{"formula": "ScAl", "sg": "Pm-3m", "case": "V_Al–O complex, O next to 1 Al and 4 Sc, including the vacancy's formation, O taken from O2 gas, removed Al referred to the pure element", "xc": "r2SCAN", "remark": "not checked against measurements", "solution energy (without zero-point energy) [eV]": -4.11, "solution energy (with zero-point energy) [eV]": -4.08}
{"formula": "tantalum hemicarbide", "sg": "P-3m1", "case": "interstitial tungsten atom (W_{i})", "xc": "r2SCAN", "remark": "not checked against measurements", "solution energy (against bulk W) [eV]": 8.35}
{"formula": "ruthenium", "sg": "P6_3/mmc", "case": "interstitial boron atom (B_{i}), most stable site, B next to 6 Ru, B taken from B2H6 with release of H2", "xc": "RPBE on rescaled r2SCAN geometries", "remark": "the same calculation in r2SCAN missed its lab check on heats of solution", "solution energy (without zero-point energy) [eV]": 0.96, "solution energy (with zero-point energy from r2SCAN) [eV]": 0.66}
{"formula": "amorphous HfAl2O5", "case": "one H2O molecule, at one cell's lowest site, centred 0.94 Å from the nearest atom of the undisturbed glass, closest contact H to O 1.38 Å", "xc": "r2SCAN+rVV10", "remark": "not checked against measurements; a learned potential made the glass; bonds of the glass change; for the intact gas, which may also react with the glass; counted from a lower form of the glass", "solution energy (from the free gas, negative if bound) [eV]": -0.82, "zero-point correction to the solution energy [eV]": 0.09}
{"formula": "Ru interstitial in a-AlN", "case": "charge +4, Fermi level at mid-gap, mean over cells' lowest sites", "xc": "r2SCAN", "remark": "not checked against measurements; a learned potential made the glass", "solution energy (against bulk Ru) [eV]": 7.31, "solution energy (against a free Ru atom) [eV]": 1.04}
{"formula": "Sn interstitial in a-WN", "case": "relaxed from the largest voids, mean over sites", "xc": "PBEsol on r2SCAN geometries", "remark": "not checked against measurements; a learned potential made the glass; the glass settled further at some sites", "solution energy (against bulk Sn) [eV]": 1.57}
{"formula": "Si interstitial in a-WN", "case": "relaxed from the largest voids, mean over sites", "xc": "r2SCAN", "remark": "not checked against measurements; a learned potential made the glass", "solution energy (against bulk Si) [eV]": -0.08}
{"formula": "Rh interstitial in a-Si3N4", "case": "charge -1, Fermi level at mid-gap, mean over cells' lowest sites", "xc": "PBEsol on r2SCAN geometries", "remark": "not checked against measurements; a learned potential made the glass; the guest binds to a flaw of the glass in some cells; this method may prefer other sites", "solution energy (against bulk Rh) [eV]": 1.58, "solution energy (against a free Rh atom) [eV]": -5.09}
{"formula": "amorphous Si4O5N2", "case": "one NH3 molecule, at one cell's lowest site, centred 2.4 Å from the nearest atom of the undisturbed glass, closest contact N to Si 2.04 Å", "xc": "rev-vdW-DF2 on r2SCAN+rVV10 geometries", "remark": "not checked against measurements; a learned potential made the glass", "solution energy (from the free gas, negative if bound) [eV]": -0.74}
{"formula": "an extra Ru atom in amorphous Y2Si2O7", "case": "charge +4, Fermi level at mid-gap, mean over cells' lowest sites", "xc": "DD-PBE0 on r2SCAN geometries", "remark": "not checked against measurements; a learned potential made the glass", "solution energy (against a free Ru atom) [eV]": -0.82}
{"formula": "amorphous SiO2 with one OH group per six Si atoms (Si36O75H6 model)", "case": "one HF molecule, at one cell's lowest site, centred 2.06 Å from the nearest atom of the undisturbed glass, closest contact H to O 1.59 Å", "xc": "r2SCAN+rVV10", "remark": "not checked against measurements; the glass is a bond-switching model", "solution energy (from the free gas, negative if bound) [eV]": -0.74, "zero-point correction to the solution energy [eV]": 0.08}
{"formula": "SiO2 with an amorphous structure", "case": "one CO2 molecule, at one cell's lowest site, centred 2.98 Å from the nearest atom of the undisturbed glass, closest contact O to O 2.85 Å", "xc": "PBE0-D3(BJ) on r2SCAN+rVV10 geometries", "remark": "not checked against measurements; a learned potential made the glass", "solution energy (from the free gas, negative if bound) [eV]": -0.35}
{"formula": "HfN", "sg": "Fm-3m", "case": "Mo on Hf's site, rich limits set by the pure elements or spontaneous vacancies, ignoring other compounds", "xc": "PBEsol on r2SCAN geometries", "remark": "not checked against measurements", "solution energy (Hf-rich, Mo from bulk Mo) [eV]": 2.50, "solution energy (N-rich, Mo from bulk Mo) [eV]": 0.60}
{"formula": "Ru interstitial in a-Al2SiO5", "case": "charge +1, Fermi level at mid-gap, mean over cells' lowest sites", "xc": "r2SCAN+rVV10 on r2SCAN geometries", "remark": "not checked against measurements; a learned potential made the glass", "solution energy (against bulk Ru) [eV]": 3.62, "solution energy (against a free Ru atom) [eV]": -3.05}
{"formula": "Nb2N", "sg": "P-31m", "case": "Ag on N's site, the lowest of the inequivalent sites", "xc": "RPBE on r2SCAN geometries", "remark": "not checked against measurements", "solution energy (against bulk Ag and N2) [eV]": 8.14}
{"formula": "titanium nitride", "sg": "Fm-3m", "case": "interstitial oxygen atom (O_{i}), most stable site, O next to 4 Ti and 4 N, O taken from H2O with release of H2", "xc": "RPBE on rescaled r2SCAN geometries", "remark": "not checked against measurements", "solution energy (without zero-point energy) [eV]": 4.71, "solution energy (with zero-point energy from r2SCAN) [eV]": 4.55}